1. clean Pd(100) surface, recoil ejection of Pd from the surface, outermost Pd atom (8 Pd–Pd bonds to the surface) given a recoil energy of 5.426 eV along the outward normal, 1.21 nm² cell, 0 K, single trajectory: r²SCAN molecular dynamics highest force resisting the escape of Pd from the surface 1.78 eV/Å, height gained by the palladium atom at the force maximum 1.68 Å, zenith angle of the direction of travel as the ejected Pd clears the surface 0 degrees, lateral kinetic energy of the Pd atom as it clears the surface 0.00 eV, substrate kinetic energy as the palladium atom escapes from the surface 0.24 eV, maximum substrate atom displacement at the moment of Pd escape 0.11 Å